Simulation summary

Task: estimate the PBE0-D3(BJ)//ωB97X-D3(BJ) result for the reaction CrOF3(g) + e⁻ → CrOF2⁺(g) + F(g) + 2e⁻ (remark: not checked against measurements; the double hybrid and the other functionals disagree).
Answer: 0 K thermochemical threshold energy 14.71 eV

Task: estimate the PBE0-D3(BJ)//ωB97X-D3(BJ) result for the gas-phase dissociative ionization e⁻ + GeH2(NMe3) → GeH(NMe3) + H⁺ + 2 e⁻ (remark: not checked against measurements).
Answer: 0 K thermochemical threshold energy 16.53 eV

Task: estimate the CCSD(T)//ωB97X-D3(BJ) result for the gas-phase dissociative ionization e⁻ + MoF4Cl2 → MoF4Cl⁺ + Cl + 2 e⁻ (remark: not checked against measurements; some of this molecule's thresholds have a large triples correction).
Answer: 0 K thermochemical threshold energy 11.55 eV

Task: estimate the PBE0-D3(BJ)//ωB97X-D3(BJ) result for the gas-phase ion-pair formation e⁻ + Ga(C5Me5) → Ga⁺ + C5Me5⁻ + e⁻ (remark: not checked against measurements).
Answer: 0 K thermochemical threshold energy 8.13 eV

Task: estimate the PBE0-D3(BJ)//ωB97X-D3(BJ) result for OH⁻ formation from gaseous VO2(OH) by electron-induced ion-pair dissociation, leaving VO2⁺ (remark: not checked against measurements).
Answer: 0 K thermochemical threshold energy 11.63 eV

Task: estimate the CCSD(T)//ωB97X-D3(BJ) result for the reaction TiCl4(g) + e⁻ → TiCl3⁺(g) + Cl(g) + 2e⁻ (remark: not checked against measurements; some of this molecule's thresholds have a large triples correction).
Answer: 0 K thermochemical threshold energy 12.82 eV

Task: estimate the ωB97M-V//ωB97X-D3(BJ) result for the gas-phase dissociative electron attachment e⁻ + InMe2(NEt2) → InMe(NEt2)⁻ + CH3 (remark: not checked against measurements).
Answer: 0 K thermochemical threshold energy 1.14 eV

Task: estimate the CCSD(T)//ωB97X-D3(BJ) result for the gas-phase ion-pair formation e⁻ + SiMe3(SH) → SiMe2(SH)⁺ + CH3⁻ + e⁻ (remark: not checked against measurements).
Answer: 0 K thermochemical threshold energy 10.13 eV

Task: estimate the r2SCAN-D4//ωB97X-D3(BJ) result for the gas-phase dissociative ionization e⁻ + BEtCl2 → BCl2 + C2H5⁺ + 2 e⁻ (remark: not checked against measurements).
Answer: 0 K thermochemical threshold energy 12.29 eV

Q: What does ωB97M-V//ωB97X-D3(BJ) give for the gas-phase dissociative ionization e⁻ + MoCp2Br → MoCp2 + Br⁺ + 2 e⁻ (remark: not checked against measurements)?
A: The 0 K thermochemical threshold energy is 14.58 eV.

Q: What does B2GP-PLYP-D3(BJ)//ωB97X-D3(BJ) give for the gas-phase dissociative electron attachment e⁻ + CoCp(CNMe) → Co(CNMe) + Cp⁻ (CNMe: methyl isocyanide) (remark: not checked against measurements)?
A: The 0 K thermochemical threshold energy is 2.24 eV.

Q: What does ωB97M-V//ωB97X-D3(BJ) give for the reaction SeOBr(g) + e⁻ → SeBr(g) + O⁻(g) (remark: not checked against measurements)?
A: The 0 K thermochemical threshold energy is 2.27 eV.

Task: estimate the r2SCAN-D4//ωB97X-D3(BJ) result for the gas-phase dissociative ionization e⁻ + GeH2Et2 → GeH2Et⁺ + C2H5 + 2 e⁻ (remark: not checked against measurements).
Answer: 0 K thermochemical threshold energy 10.21 eV

Q: What does ωB97M-V//ωB97X-D3(BJ) give for the gas-phase ion-pair formation e⁻ + ZnMe(iPr) → Zn(iPr)⁺ + CH3⁻ + e⁻ (remark: not checked against measurements)?
A: The 0 K thermochemical threshold energy is 9.74 eV.

Task: estimate the r2SCAN-D4//ωB97X-D3(BJ) result for the gas-phase EI fragmentation Si(CF3)Cl + e⁻ → [Si(CF3)]⁺ (rearrangement ion) + Cl + 2e⁻ (remark: not checked against measurements).
Answer: 0 K thermochemical threshold energy 11.22 eV

Q: What does CCSD(T)//ωB97X-D3(BJ) give for the gas-phase dissociative electron attachment e⁻ + CoFCl → CoCl + F⁻ (remark: not checked against measurements; spin-contaminated)?
A: The 0 K thermochemical threshold energy is 1.98 eV.

Q: What does ωB97M-V//ωB97X-D3(BJ) give for the gas-phase dissociative electron attachment e⁻ + B(NMe2) → B + NMe2⁻ (remark: not checked against measurements)?
A: The 0 K thermochemical threshold energy is 4.79 eV.

Task: estimate the PBE0-D3(BJ)//ωB97X-D3(BJ) result for the gas-phase dissociative ionization e⁻ + GaBr3(SMe2) → GaBr2(SMe2)⁺ + Br + 2 e⁻ (remark: not checked against measurements).
Answer: 0 K thermochemical threshold energy 10.10 eV

Q: What does r2SCAN-D4//ωB97X-D3(BJ) give for the gas-phase ion-pair formation e⁻ + SiEtCl → SiEt⁺ + Cl⁻ + e⁻ (remark: not checked against measurements)?
A: The 0 K thermochemical threshold energy is 7.80 eV.

Task: estimate the r2SCAN-D4//ωB97X-D3(BJ) result for the Cl-loss channel forming SnH3⁻ in DEA to gaseous SnH3Cl (remark: not checked against measurements).
Answer: 0 K thermochemical threshold energy 2.07 eV

Task: estimate the CCSD(T)//ωB97X-D3(BJ) result for the process InBr3(CO)(g) + e⁻ → InBr2(CO)(g) + Br⁺(g) + 2e⁻ (remark: not checked against measurements).
Answer: 0 K thermochemical threshold energy 14.97 eV

Task: estimate the CCSD(T)//ωB97X-D3(BJ) result for the gas-phase reaction e + SnH2(CO) → SnH2⁺ + CO + 2e (dissociative ionization, cation as a weakly bound fragment complex) (remark: not checked against measurements).
Answer: 0 K thermochemical threshold energy 8.13 eV

Task: estimate the B2GP-PLYP-D3(BJ)//ωB97X-D3(BJ) result for the gas-phase dissociative ionization e⁻ + Nb(NtBu)F3 → Nb(NtBu)F2⁺ + F + 2 e⁻ (remark: not checked against measurements).
Answer: 0 K thermochemical threshold energy 13.72 eV

Task: estimate the ωB97M-V//ωB97X-D3(BJ) result for the gas-phase dissociative ionization e⁻ + Fe(CO)3(NMe3) → Fe(CO)3⁺ + NMe3 + 2 e⁻ (remark: not checked against measurements; far from the other functionals).
Answer: 0 K thermochemical threshold energy 7.96 eV

Q: What does B2GP-PLYP-D3(BJ)//ωB97X-D3(BJ) give for the gas-phase dissociative ionization e⁻ + VCl3(OEt) → VCl2(OEt)⁺ + Cl + 2 e⁻ (remark: not checked against measurements)?
A: The 0 K thermochemical threshold energy is 11.40 eV.

Q: What does r2SCAN-D4//ωB97X-D3(BJ) give for the process GaH2Cl(g) + e⁻ → GaHCl(g) + H⁺(g) + 2e⁻ (remark: not checked against measurements)?
A: The 0 K thermochemical threshold energy is 16.80 eV.

Q: What does B2GP-PLYP-D3(BJ)//ωB97X-D3(BJ) give for the F-loss channel forming TaF2(NH2)⁻ in DEA to gaseous TaF3(NH2) (remark: not checked against measurements)?
A: The 0 K thermochemical threshold energy is 5.16 eV.

Task: estimate the B2GP-PLYP-D3(BJ)//ωB97X-D3(BJ) result for the gas-phase dissociative ionization e⁻ + PbI2 → PbI + I⁺ + 2 e⁻ (remark: not checked against measurements).
Answer: 0 K thermochemical threshold energy 12.65 eV

Q: What does CCSD(T)//ωB97X-D3(BJ) give for the gas-phase dissociative ionization e⁻ + AlMe(NH2) → AlMe⁺ + NH2 + 2 e⁻ (remark: not checked against measurements)?
A: The 0 K thermochemical threshold energy is 10.80 eV.

Q: What does B2GP-PLYP-D3(BJ)//ωB97X-D3(BJ) give for the process IrClBr(g) + e⁻ → IrBr(g) + Cl⁺(g) + 2e⁻ (remark: not checked against measurements)?
A: The 0 K thermochemical threshold energy is 16.75 eV.

Task: estimate the PBE0-D3(BJ)//ωB97X-D3(BJ) result for the gas-phase dissociative electron attachment e⁻ + Si(O)MeF → SiMeF⁻ + O (remark: not checked against measurements).
Answer: 0 K thermochemical threshold energy 5.60 eV

Task: estimate the r2SCAN-D4//ωB97X-D3(BJ) result for the gas-phase dissociative electron attachment e⁻ + MgCp(SH) → Mg(SH) + Cp⁻ (remark: not checked against measurements).
Answer: 0 K thermochemical threshold energy 1.74 eV